Compound; Case; Theory; Remark; Result
an isolated pair of neutral Mn and Ni atoms; lowest electronic state found, head-on collision, by centre-of-mass energy; scalar-relativistic ωB97M-V; not checked against measurements; "distance of closest approach (at 1 eV) 1.770 Å; distance of closest approach (at 3 eV) 1.611 Å; distance of closest approach (at 10 eV) 1.394 Å; distance of closest approach (at 30 eV) 1.162 Å; distance of closest approach (at 100 eV) 0.921 Å; distance of closest approach (at 300 eV) 0.712 Å"
two-atom system of uncharged Ni and Cd in free space; lowest state identified, atoms colliding head-on, vs. initial relative kinetic energy; scalar-relativistic LDA; not checked against measurements; "distance of closest approach (at 1000 eV) 0.612 Å; distance of closest approach (at 3000 eV) 0.4415 Å"
two-atom system of uncharged Ga and W in free space; lowest state identified, atoms colliding head-on, vs. initial relative kinetic energy; scalar-relativistic r²SCAN; "not checked against measurements; lacks spin-orbit coupling, which matters here"; "distance of closest approach (at 1 eV) 1.946 Å; distance of closest approach (at 3 eV) 1.836 Å; distance of closest approach (at 10 eV) 1.623 Å; distance of closest approach (at 30 eV) 1.383 Å; distance of closest approach (at 100 eV) 1.115 Å"
two-atom system of uncharged Li and Xe in free space; lowest state identified, atoms colliding head-on, vs. initial relative kinetic energy; scalar-relativistic CCSD(T); not checked against measurements; "distance of closest approach (at 1 eV) 2.143 Å; distance of closest approach (at 3 eV) 1.822 Å; distance of closest approach (at 10 eV) 1.472 Å; distance of closest approach (at 30 eV) 1.135 Å; distance of closest approach (at 100 eV) 0.794 Å; distance of closest approach (at 300 eV) 0.555 Å"
an isolated pair of neutral Cu and Xe atoms; lowest electronic state found, head-on collision, by centre-of-mass energy; scalar-relativistic ωB97M-V; not checked against measurements; "distance of closest approach (at 1000 eV) 0.640 Å; distance of closest approach (at 3000 eV) 0.4581 Å"
two-atom system of uncharged Li and Sb in free space; lowest state identified, atoms colliding head-on, vs. initial relative kinetic energy; scalar-relativistic MP2; not checked against measurements; "distance of closest approach (at 1000 eV) 0.3345 Å; distance of closest approach (at 3000 eV) 0.202 Å"
two-atom system of uncharged P and Sb in free space; lowest state identified, atoms colliding head-on, vs. initial relative kinetic energy; scalar-relativistic LDA; not checked against measurements; distance of closest approach (at 1000 eV) 0.564 Å
two-atom system of uncharged Sc and La in free space; lowest state identified, atoms colliding head-on, vs. initial relative kinetic energy; scalar-relativistic PBE0; not checked against measurements; "distance of closest approach (at 1000 eV) 0.609 Å; distance of closest approach (at 3000 eV) 0.4283 Å"
two-atom system of uncharged Al and Rh in free space; lowest state identified, atoms colliding head-on, vs. initial relative kinetic energy; scalar-relativistic Hartree-Fock; not checked against measurements; "distance of closest approach (at 1000 eV) 0.518 Å; distance of closest approach (at 3000 eV) 0.3484 Å"
two-atom system of uncharged N and O in free space; lowest state identified, atoms colliding head-on, vs. initial relative kinetic energy; scalar-relativistic r²SCAN; not checked against measurements; "distance of closest approach (at 1 eV) 0.879 Å; distance of closest approach (at 3 eV) 0.856 Å; distance of closest approach (at 10 eV) 0.796 Å; distance of closest approach (at 30 eV) 0.697 Å; distance of closest approach (at 100 eV) 0.551 Å; distance of closest approach (at 300 eV) 0.4017 Å"
two-atom system of uncharged Cs and Hf in free space; lowest state identified, atoms colliding head-on, vs. initial relative kinetic energy; scalar-relativistic Hartree-Fock; not checked against measurements; "distance of closest approach (at 300 eV) 1.017 Å; distance of closest approach (at 1000 eV) 0.751 Å; distance of closest approach (at 3000 eV) 0.553 Å"
two-atom system of uncharged Ni and Rh in free space; lowest state identified, atoms colliding head-on, vs. initial relative kinetic energy; scalar-relativistic r²SCAN; not checked against measurements; "distance of closest approach (at 1 eV) 1.677 Å; distance of closest approach (at 3 eV) 1.604 Å; distance of closest approach (at 10 eV) 1.456 Å; distance of closest approach (at 30 eV) 1.266 Å; distance of closest approach (at 100 eV) 1.030 Å; distance of closest approach (at 300 eV) 0.812 Å"
two-atom system of uncharged Ni and Te in free space; lowest state identified, atoms colliding head-on, vs. initial relative kinetic energy; scalar-relativistic r²SCAN; not checked against measurements; "distance of closest approach (at 1000 eV) 0.625 Å; distance of closest approach (at 3000 eV) 0.4514 Å"
two-atom system of uncharged Co and Lu in free space; lowest state identified, atoms colliding head-on, vs. initial relative kinetic energy; scalar-relativistic LDA; not checked against measurements; "distance of closest approach (at 1 eV) 1.524 Å; distance of closest approach (at 3 eV) 1.480 Å; distance of closest approach (at 10 eV) 1.379 Å; distance of closest approach (at 30 eV) 1.232 Å; distance of closest approach (at 100 eV) 1.028 Å; distance of closest approach (at 300 eV) 0.832 Å"
two-atom system of uncharged Cu and Sn in free space; lowest state identified, atoms colliding head-on, vs. initial relative kinetic energy; scalar-relativistic LDA; not checked against measurements; "distance of closest approach (at 1000 eV) 0.624 Å; distance of closest approach (at 3000 eV) 0.451 Å"
two-atom system of uncharged Te and Os in free space; lowest state identified, atoms colliding head-on, vs. initial relative kinetic energy; scalar-relativistic CCSD(T); "not checked against measurements; lacks spin-orbit coupling, which matters here"; "distance of closest approach (at 1 eV) 1.949 Å; distance of closest approach (at 3 eV) 1.875 Å; distance of closest approach (at 10 eV) 1.721 Å; distance of closest approach (at 30 eV) 1.524 Å; distance of closest approach (at 100 eV) 1.263 Å"
an isolated pair of neutral Zn and Te atoms; lowest electronic state found, head-on collision, by centre-of-mass energy; scalar-relativistic Hartree-Fock; not checked against measurements; "distance of closest approach (at 1000 eV) 0.641 Å; distance of closest approach (at 3000 eV) 0.4592 Å"
two-atom system of uncharged Na and Ta in free space; lowest state identified, atoms colliding head-on, vs. initial relative kinetic energy; scalar-relativistic MP2; "not checked against measurements; lacks spin-orbit coupling, which matters here"; "distance of closest approach (at 30 eV) 1.277 Å; distance of closest approach (at 100 eV) 0.978 Å"
an isolated pair of neutral P and Y atoms; lowest electronic state found, head-on collision, by centre-of-mass energy; scalar-relativistic r²SCAN; not checked against measurements; "distance of closest approach (at 1000 eV) 0.524 Å; distance of closest approach (at 3000 eV) 0.3487 Å"
an isolated pair of neutral Si and Mo atoms; lowest electronic state found, head-on collision, by centre-of-mass energy; scalar-relativistic ωB97M-V; not checked against measurements; "distance of closest approach (at 1 eV) 1.744 Å; distance of closest approach (at 3 eV) 1.656 Å; distance of closest approach (at 10 eV) 1.485 Å; distance of closest approach (at 30 eV) 1.271 Å; distance of closest approach (at 100 eV) 1.009 Å; distance of closest approach (at 300 eV) 0.760 Å"
two-atom system of uncharged Mg and Zr in free space; lowest state identified, atoms colliding head-on, vs. initial relative kinetic energy; scalar-relativistic Hartree-Fock; not checked against measurements; "distance of closest approach (at 1 eV) 2.402 Å; distance of closest approach (at 3 eV) 2.067 Å; distance of closest approach (at 10 eV) 1.666 Å; distance of closest approach (at 30 eV) 1.327 Å; distance of closest approach (at 100 eV) 1.001 Å; distance of closest approach (at 300 eV) 0.720 Å"
two-atom system of uncharged V and Xe in free space; lowest state identified, atoms colliding head-on, vs. initial relative kinetic energy; scalar-relativistic PBE0; not checked against measurements; "distance of closest approach (at 1 eV) 2.336 Å; distance of closest approach (at 3 eV) 2.076 Å; distance of closest approach (at 10 eV) 1.767 Å; distance of closest approach (at 30 eV) 1.470 Å; distance of closest approach (at 100 eV) 1.149 Å; distance of closest approach (at 300 eV) 0.876 Å"
two-atom system of uncharged Si and Lu in free space; lowest state identified, atoms colliding head-on, vs. initial relative kinetic energy; scalar-relativistic Hartree-Fock; not checked against measurements; "distance of closest approach (at 1000 eV) 0.556 Å; distance of closest approach (at 3000 eV) 0.3873 Å"
two-atom system of uncharged Ti and Mn in free space; lowest state identified, atoms colliding head-on, vs. initial relative kinetic energy; scalar-relativistic LDA; not checked against measurements; "distance of closest approach (at 1000 eV) 0.503 Å; distance of closest approach (at 3000 eV) 0.337 Å"
two-atom system of uncharged Mg and Ga in free space; lowest state identified, atoms colliding head-on, vs. initial relative kinetic energy; scalar-relativistic CCSD(T); not checked against measurements; "distance of closest approach (at 1 eV) 2.120 Å; distance of closest approach (at 3 eV) 1.877 Å; distance of closest approach (at 10 eV) 1.504 Å; distance of closest approach (at 30 eV) 1.175 Å; distance of closest approach (at 100 eV) 0.891 Å; distance of closest approach (at 300 eV) 0.675 Å"
two-atom system of uncharged V and Cd in free space; lowest state identified, atoms colliding head-on, vs. initial relative kinetic energy; scalar-relativistic LDA; not checked against measurements; "distance of closest approach (at 1 eV) 2.056 Å; distance of closest approach (at 3 eV) 1.883 Å; distance of closest approach (at 10 eV) 1.625 Å; distance of closest approach (at 30 eV) 1.364 Å; distance of closest approach (at 100 eV) 1.073 Å; distance of closest approach (at 300 eV) 0.825 Å"
two-atom system of uncharged Ne and Pb in free space; lowest state identified, atoms colliding head-on, vs. initial relative kinetic energy; scalar-relativistic ωB97M-V; not checked against measurements; "distance of closest approach (at 300 eV) 0.770 Å; distance of closest approach (at 1000 eV) 0.540 Å; distance of closest approach (at 3000 eV) 0.3688 Å"
two-atom system of uncharged Na and Zr in free space; lowest state identified, atoms colliding head-on, vs. initial relative kinetic energy; scalar-relativistic Hartree-Fock; not checked against measurements; "distance of closest approach (at 1000 eV) 0.4849 Å; distance of closest approach (at 3000 eV) 0.3159 Å"
two-atom system of uncharged S and Zn in free space; lowest state identified, atoms colliding head-on, vs. initial relative kinetic energy; scalar-relativistic r²SCAN; not checked against measurements; "distance of closest approach (at 1 eV) 1.636 Å; distance of closest approach (at 3 eV) 1.548 Å; distance of closest approach (at 10 eV) 1.379 Å; distance of closest approach (at 30 eV) 1.164 Å; distance of closest approach (at 100 eV) 0.901 Å; distance of closest approach (at 300 eV) 0.693 Å"
two-atom system of uncharged Se and Rh in free space; lowest state identified, atoms colliding head-on, vs. initial relative kinetic energy; scalar-relativistic LDA; not checked against measurements; "distance of closest approach (at 1 eV) 1.664 Å; distance of closest approach (at 3 eV) 1.615 Å; distance of closest approach (at 10 eV) 1.499 Å; distance of closest approach (at 30 eV) 1.332 Å; distance of closest approach (at 100 eV) 1.103 Å; distance of closest approach (at 300 eV) 0.879 Å"
two-atom system of uncharged Cr and Sr in free space; lowest state identified, atoms colliding head-on, vs. initial relative kinetic energy; scalar-relativistic MP2; "not checked against measurements; less sure, as one determinant describes the pair poorly; far from CCSD(T), as second order isn't enough"; distance of closest approach (at 10 eV) 1.566 Å
two-atom system of uncharged Mn and Hg in free space; lowest state identified, atoms colliding head-on, vs. initial relative kinetic energy; scalar-relativistic LDA; not checked against measurements; "distance of closest approach (at 1000 eV) 0.652 Å; distance of closest approach (at 3000 eV) 0.4719 Å"